Crystal  Space group  System  Method  Remark  Result
gallium arsenide (GaAs)  -  point defect Zr_Ga, total magnetization (μB): 0 for q = +1, 1 for q = 0  HSE06  -  charge-state transition level (0/+) referenced to the VBM 1.03 eV; donor ionization energy (0/+) 0.32 eV
α-cristobalite SiO2(101) with 4.9 NH2 per nm²  -  band of the twist of NH2 bonded to Hf and Si (the higher in wavenumber of 2 such; one mode per cell) at the reacting site after the step N-H* + HfCl4 → N-HfCl3* + HCl, 1.6 nm² cell  rev-vdW-DF2  not checked against measurements; one of several forms of this termination; the product may have lower forms  IIR per cell (E ⊥ surface) 6.2 km/mol
hafnium zirconium oxide (HfZrO₄)  Pc, monoclinic  La_Zr-W_Hf pair, polar orthorhombic phase, Hf and Zr in alternate (001) planes, charge -3, spin 1, about C1 symmetry, nucleus: Hf with 7 O at 2.06 to 2.24 Å, 3.34 Å from the atom with the most spin  DD-PBE0 on HSE06 geometries  -  local spin population from Voronoi analysis 0.019 electrons
fluorinated m-HfO₂(-111) with 18.3 F/nm²  -  ligand transfer F* + B(OCH3)3 → OCH3* + BF(OCH3)2, which hands OCH3 to a top Hf atom (originally bonded to 5 F and 3 O), 1.31 nm² slab cell  rev-vdW-DF2//r²SCAN+rVV10  r2SCAN+rVV10 missed its lab check on barriers; a higher saddle may lie on the way; other bonds change too; the barrier may be largely the molecule's release from another site; the starting site has a lower form; the surface is metastable, as it has a lower form  activation energy of the reverse reaction, measured from the adsorbed products 0.39 eV
reaction Ir(EtCp)(chd)* → Ir(cyclo[CH2CHCHCHCHCH])(EtCp)* + H* on Ir(211) precovered with 7.7 O per nm²  -  1.82 nm² cell, chd: 1,3-cyclohexadiene  r²SCAN+rVV10//rev-vdW-DF2  the same calculation in rev-vdW-DF2 missed its lab check on clean surfaces' barriers; an adsorbate's ring lies on the surface, and has nearly left its metal; a lower path may have been missed  Ea from the adsorbed reactant 0.13 eV
cleavage of the Si–Si bond in the Si cluster model Si(OH)₃-SiH₂F by aqueous HF₂⁻  -  extra explicit waters: 3, etchant: 1 M, mechanism: associative  ωB97M-V/SMD//B3LYP-D4  this method missed its lab check; the change with temperature is unreliable  overall free-energy barrier ΔG‡ (80 °C, largest climb from the reactants or any earlier minimum) 66.2 kJ mol⁻¹; common logarithm of the transition-state theory (TST) rate per bond per second in 1 molar etchant at 80 °C 3.1
H_i defect in amorphous In-Si-Zn oxide, cation ratio In:Si:Zn = 3:1:2  -  145-atom model no. 3  HSE06 + transition-state theory with r²SCAN prefactors  a learned potential made the glass; the activation energy is too high, to judge by measurements on In-Ga-Zn oxides  Ea(D) of the defect (q = +1, 100–400 °C) 1.13 eV; log10 of the diffusion prefactor in cm²/s (charge +1, 100 to 400 °C) -1.8
γ-InSe in space group R3m with Ge on 6.25% of its In sites, N(Ge) = 1.1×10²¹ cm⁻³  -  bulk layered crystal, periodic neutral dopants, site beside 3 Se and 1 In (upper half of its layer, along z), undoped r2SCAN+rVV10 lattice, site symmetry 3m, no SOC  r²SCAN on r²SCAN+rVV10 geometries  not checked against measurements; another form is close in energy, and other methods may prefer it; its carriers are neither clearly free nor bound  doping-induced valence band edge shift (aligned at the host cores) -0.039 eV; valence-band-edge spectral weight after doping 99 %; proportion of the VBM wavefunction residing on Ge 1.2 %